DFT results

## ScZnIn (space group F-43m)
DFT (PBEsol) results
compression modulus: 75 GPa